DFT results

clean Cu(100), surface Cu atom (bonded to H and 8 Cu, and to Si of the adsorbate; 0.1 Å above the adsorbate-free surface's top heavy atom) beside reacted SiH2I2 (split into SiH2 (on Cu) and 2 × I (on Cu)), surface coverage 0.99 nm⁻²; PBEsol ΔSCF on r2SCAN+rVV10 geometries (remark: its lab check passed, but had no case like this; other products may be lower); Cu 2p3/2 core-level binding energy (CLBE, Fermi-level reference, aligned to one measured peak): 933.09 eV; Cu 2p3/2 binding energy shift relative to the substrate peak: 0.28 eV